Calculated properties

| formula | case | theory | result |
|---|---|---|---|
| Al substituting for one Ni atom at a depth of 0.5 Å in Ni/Si-terminated NiSi(111) | axis convention b < a < c | rev-vdW-DF2 | signed vertical distance of Al above the clean slab's top atoms -0.39 Å; Al off-centering distance 0.27 Å; shortest Al–Ni distance 2.47 Å; shortest Al–Si distance 2.55 Å; Bader net atomic charge Q(Al) 1.44 e; largest shift in a host atom's position 1.19 Å |
| one Al atom replacing one Si atom 0.5 Å under the Si-terminated (112) face of MoSi2 in its tetragonal form | - | rev-vdW-DF2 | signed vertical distance of Al above the clean slab's top atoms -0.28 Å; Al off-centering distance 0.19 Å; shortest Al–Si distance 2.58 Å; shortest Al–Mo distance 2.69 Å; Bader net atomic charge Q(Al) 1.28 e; largest shift in a host atom's position 0.16 Å |